InGaZnO4 (amorphous), O atom (bonded to 2 In and 1 Ga; 2.81 Å from the defect) at an O vacancy (charge 0; the missing O was bonded to 1 In, 2 Ga and 1 Zn; nearest metals Ga at 1.5 Å, Ga at 1.7 Å, Zn at 2.2 Å, In at 2.4 Å and Ga at 3.5 Å) by HSE06 on r2SCAN geometries (remark: such values missed their lab check; a learned potential made the glass) -> quadrupole coupling C_Q of ¹⁷O 4.75 MHz
a-InGaZnO (In:Ga:Zn = 1:3:2), O atom (bonded to 1 In, 2 Ga and 1 Zn; 2.83 Å from the defect) at an O vacancy holding one H (charge +1; as H on metal; the missing O was bonded to 3 Ga and 1 Zn; nearest metals Ga at 1.8 Å, Ga at 2.2 Å, Ga at 2.3 Å, Zn at 2.3 Å and Ga at 2.9 Å) by HSE06 on r2SCAN geometries (remark: such values missed their lab check; a learned potential made the glass) -> quadrupole coupling C_Q of ¹⁷O -2.17 MHz
a-InGaZnO (In:Ga:Zn = 4:2:3), O atom (bonded to 2 In and 2 Zn; 3.76 Å from the defect) at interstitial H (charge -1; as a hydroxyl; nearest metals Zn at 2.3 Å, Ga at 2.3 Å, Zn at 2.6 Å, Zn at 2.7 Å and In at 2.7 Å) by DFT (r2SCAN) (remark: such values missed their lab check; a learned potential made the glass; metals trap two of the electrons, and in HSE06 such forms are almost never as stable as charge +1) -> quadrupole coupling C_Q of ¹⁷O 2.61 MHz, field-gradient asymmetry η 0.73
a-InGaZnO (In:Ga:Zn = 5:1:3), O atom (bonded to 4 In; 3.53 Å from the defect) at an O vacancy (charge 0; the missing O was bonded to 2 In and 2 Zn; nearest metals Zn at 1.7 Å, Zn at 1.8 Å, In at 2.4 Å, In at 2.7 Å and Zn at 2.7 Å) by LAK on r2SCAN geometries (remark: such values missed their lab check; a learned potential made the glass) -> quadrupole coupling C_Q of ¹⁷O -1.14 MHz
amorphous In-Ga-Zn oxide (In:Ga:Zn = 1:1:2), O atom (bonded to 2 In and 2 Zn at 1.99 to 2.31 Å), defect-free, quenched sample 5 by LAK on r2SCAN geometries (remark: such values missed their lab check; a learned potential made the glass) -> quadrupole coupling C_Q of ¹⁷O 1.33 MHz
amorphous In-Ga-Zn oxide (In:Ga:Zn = 1:2:1), O atom (bonded to 2 In and 1 Zn; 2.87 Å from the defect) at interstitial H (charge -1; as H on metal; nearest metals Zn at 1.7 Å, Ga at 1.9 Å, Zn at 2.6 Å, Ga at 2.9 Å and In at 3.0 Å) by LAK on r2SCAN geometries (remark: such values missed their lab check; a learned potential made the glass; usually not the lowest form at this charge; includes a lasting rearrangement of the glass) -> quadrupole coupling C_Q of ¹⁷O 5.02 MHz
amorphous In-Zn-O with In:Zn = 1:5, O atom (bonded to 4 Zn; 3.43 Å from the defect) (the higher in coupling of 2 such) at an O vacancy (charge +2; the missing O was bonded to 4 Zn; nearest metals Zn at 1.9 Å, Zn at 2.0 Å, Zn at 2.1 Å, Zn at 2.5 Å and Zn at 2.9 Å) by DFT (r2SCAN) (remark: such values missed their lab check; a learned potential made the glass) -> quadrupole coupling C_Q of ¹⁷O -1.33 MHz, field-gradient asymmetry η 0.56
amorphous In-Zn oxide (In:Zn = 1:1), O atom (bonded to 3 In and 1 Zn; 3.30 Å from the defect) at interstitial H (charge +1; as a hydroxyl; nearest metals In at 2.5 Å, In at 2.7 Å, In at 2.7 Å, Zn at 2.8 Å and Zn at 2.9 Å) by LAK on r2SCAN geometries (remark: such values missed their lab check; a learned potential made the glass; includes a lasting rearrangement of the glass) -> quadrupole coupling C_Q of ¹⁷O -2.07 MHz
a-InGaZnO (In:Ga:Zn = 3:2:1), O atom (bonded to 3 In and 1 Zn at 1.91 to 2.33 Å), sample 2, generated by quenching, no defect introduced by r2SCAN with semicore states (remark: such values missed their lab check; a learned potential made the glass) -> quadrupole coupling C_Q of ¹⁷O -1.93 MHz
a-InGaZnO (In:Ga:Zn = 1:1:4), O atom (bonded to 1 In and 3 Zn; 3.95 Å from the defect) at interstitial H (charge -1; as a hydroxyl; nearest metals Zn at 2.4 Å, Zn at 2.5 Å, Ga at 2.5 Å, Ga at 2.8 Å and In at 3.2 Å) by DFT (r2SCAN) (remark: such values missed their lab check; a learned potential made the glass; it may ionize in a larger cell; metals trap two of the electrons, and in HSE06 such forms are almost never as stable as charge +1; includes a lasting rearrangement of the glass) -> quadrupole coupling C_Q of ¹⁷O -1.69 MHz, field-gradient asymmetry η 0.49
amorphous Ga-Zn-O with Ga:Zn = 1:5, O atom (bonded to 4 Zn; 2.76 Å from the defect) at interstitial H (charge -1; as H on metal; nearest metals Zn at 1.6 Å, Zn at 1.7 Å, Zn at 2.2 Å, Zn at 2.8 Å and Zn at 3.2 Å) by HSE06 on r2SCAN geometries (remark: such values missed their lab check; a learned potential made the glass; usually not the lowest form at this charge; includes a lasting rearrangement of the glass) -> quadrupole coupling C_Q of ¹⁷O 3.15 MHz
amorphous In-Zn-O with In:Zn = 5:1, O atom (bonded to 3 In; 1.53 Å from the defect) at interstitial H (charge -1; as a hydroxyl; nearest metals In at 2.5 Å, In at 2.6 Å, In at 2.6 Å, In at 2.7 Å and In at 3.0 Å) by LAK on r2SCAN geometries (remark: such values missed their lab check; a learned potential made the glass; it may ionize in a larger cell; metals trap two of the electrons, and in HSE06 such forms are almost never as stable as charge +1; includes a lasting rearrangement of the glass) -> quadrupole coupling C_Q of ¹⁷O 2.79 MHz
amorphous In-Ga-Zn oxide (In:Ga:Zn = 2:1:1), O atom (bonded to 2 In, 1 Ga and 1 Zn; 4.00 Å from the defect) at interstitial H (charge -1; as H on metal; nearest metals In at 1.7 Å, In at 2.1 Å, Zn at 2.5 Å, In at 3.2 Å and In at 3.4 Å) by HSE06 on r2SCAN geometries (remark: such values missed their lab check; a learned potential made the glass; usually not the lowest form at this charge; includes a lasting rearrangement of the glass) -> quadrupole coupling C_Q of ¹⁷O 2.15 MHz
amorphous Ga-Zn-O with Ga:Zn = 1:1, O atom (bonded to 1 Ga and 3 Zn; 2.89 Å from the defect) at an O vacancy (charge 0; the missing O was bonded to 3 Ga; nearest metals Ga at 1.5 Å, Ga at 1.7 Å, Ga at 2.7 Å, Zn at 3.1 Å and Zn at 3.2 Å) by HSE06 on r2SCAN geometries (remark: such values missed their lab check; a learned potential made the glass) -> quadrupole coupling C_Q of ¹⁷O 2.90 MHz
a-InGaZnO (In:Ga:Zn = 2:1:2), O atom (bonded to 1 In and 3 Zn; 2.74 Å from the defect) at an O vacancy (charge 0; the missing O was bonded to 1 In, 1 Ga and 2 Zn; nearest metals Zn at 1.5 Å, Ga at 1.7 Å, In at 1.9 Å, Zn at 2.6 Å and Zn at 3.6 Å) by LAK on r2SCAN geometries (remark: such values missed their lab check; a learned potential made the glass) -> quadrupole coupling C_Q of ¹⁷O 2.07 MHz